Computed values

Within r2SCAN+U, Mn2O3 (manganese(III) oxide) in R-3 is found to have an elastic constant C11 of 308 GPa, an elastic constant C12 of 150 GPa, an elastic constant C13 of 135 GPa, an elastic constant C33 of 292 GPa, an elastic constant C44 of 58.9 GPa and an elastic constant C14 of 21.9 GPa.

Sc4MgO in C2/c was studied in r2SCAN meta-GGA, where its elastic constant C46 equals 0.4 GPa.

SrLaCuSi3 in Fmmm was studied in r2SCAN meta-GGA, where its elastic constant C44 equals 54.7 GPa, its elastic constant C55 equals 68.5 GPa and its elastic constant C66 equals 54.7 GPa.

Within r2SCAN meta-GGA, Gd3Ni2 in C2/m is found to have an elastic constant C44 of 24.8 GPa, an elastic constant C55 of 12.4 GPa, an elastic constant C66 of 21.2 GPa, an elastic constant C15 of 12.6 GPa, an elastic constant C25 of 5.8 GPa and an elastic constant C35 of -3.9 GPa.

Within r2SCAN meta-GGA, MgHfGa2 in P4/mmm is found to have an elastic constant C11 of 172 GPa, an elastic constant C12 of 41.8 GPa, an elastic constant C13 of 59.9 GPa, an elastic constant C33 of 192 GPa, an elastic constant C44 of 61.2 GPa and an elastic constant C66 of 71.3 GPa.

Within r2SCAN+rVV10, Sc4SnTe4 in C2/m is found to have an elastic constant C46 of -7.0 GPa.

Ni5Sn in C2/m was studied in r2SCAN meta-GGA, where its elastic constant C11 equals 280 GPa, its elastic constant C12 equals 163 GPa, its elastic constant C13 equals 130 GPa, its elastic constant C22 equals 254 GPa, its elastic constant C23 equals 153 GPa and its elastic constant C33 equals 270 GPa.

Within r2SCAN meta-GGA, Pd8InTe2 in C2/m is found to have an elastic constant C46 of -5.9 GPa.